DFT results

Bi4O4Cl3Br (Amm2), -3% biaxial strain in the (001) plane by vdW-DF2 → electron effective mass 0.39 m_e
monoclinic Mg2GeTiO6 (Cc), in the unit cell of Mg2GeSiO6 by GGA-PBE → electron effective mass 0.55 m_e
trigonal CdZnSe2 (P3m1) by GGA-PBEsol → electron effective mass 0.07 m_e
Ba2TiSnO6 (Pmm2), +1.6% uniaxial strain along [001], other dimensions held by r²SCAN → electron effective mass 0.39 m_e